NH2NH(a) → NH2N(a) + H(a) on HfN(100)-Hf/N by RPBE//rev-vdW-DF2 (remark: not checked against measurements; the program warned about an electronic state) => reaction energy at infinite separation of the adsorbed species 0.57 eV
elementary reaction Rh(acac)3(ads) → Rh(acac)2(ads) + acac(ads) on the Rh(211) surface, acac: acetylacetonate by RPBE//rev-vdW-DF2 (remark: this method puts whole depositions too far uphill) => reaction energy at infinite separation of the adsorbed species -1.22 eV